| crystal | symmetry | functional | result |
|---|---|---|---|
| MgV₂O₂F₆ | C2 | r2SCAN+U | electron mass parallel to the b-axis 1.7 m₀; effective electron mass at 2° to the c direction 18 m₀ |
| CoPuO₄(OH)₂ | P1̄ | r2SCAN+U | electron effective mass at 17° from the b axis 1.9 m₀; effective electron mass at 11° to the c direction 4.0 m₀; electron effective mass m* along a direction tilted 4° from the reciprocal axis a* 47 m₀ |
| Au(HF2)F4 | C2 | r2SCAN+rVV10 | effective electron mass at 15° to the c direction 2.0 m₀; electron mass parallel to the b-axis 7.2 m₀; electron effective mass m* along a direction tilted 15° from the reciprocal axis a* 30 m₀ |
| Y₂Cr₂O₇ | I4₁/a | r2SCAN+U | electron effective mass in the ab plane 3.0 m₀; electron effective mass along the c axis 5.2 m₀ |
| silicon ditelluride | I4̄2d | r2SCAN+rVV10 | electron effective mass in the ab plane 0.55 m₀; electron effective mass along the c axis 0.43 m₀ |
| scheelite-type sodium periodate | - | r²SCAN | electron effective mass in the ab plane 0.58 m₀; electron effective mass along the c axis 0.59 m₀ |
| RbTl₂NpF₈ | I4̄m2 | r²SCAN | electron effective mass in the ab plane 11 m₀ |
| Sr3Si4 | P42/mnm | r²SCAN | electron effective mass in the ab plane 0.65 m₀; electron effective mass along the c axis 1.0 m₀ |
| K3Ce2YO6 | C2/m | r2SCAN+U | m_e* at 10° from the ab-plane normal 0.70 m₀; electron mass parallel to the b-axis 0.90 m₀; electron effective mass in a direction tilted 10 degrees from the a axis 0.91 m₀ |
| K₄NiPd₃O₈ | C2/m | r2SCAN+U | electron effective mass in a direction tilted 6 degrees from the a axis 0.76 m₀; m_e* at 6° from the ab-plane normal 1.9 m₀; electron mass parallel to the b-axis 2.1 m₀ |
| BaMgSe₂ | Cmcm | r2SCAN+rVV10 | m_e* along a 0.33 m₀; electron mass parallel to the b-axis 0.48 m₀; electron effective mass along the c axis 0.72 m₀ |
| NaSeBr4 | P-1 | r2SCAN+rVV10 | electron effective mass in a direction tilted 5 degrees from the a axis 0.25 m₀; electron effective mass at 9° from the b axis 1.6 m₀; m_e* at 5° from the ab-plane normal 4.0 m₀ |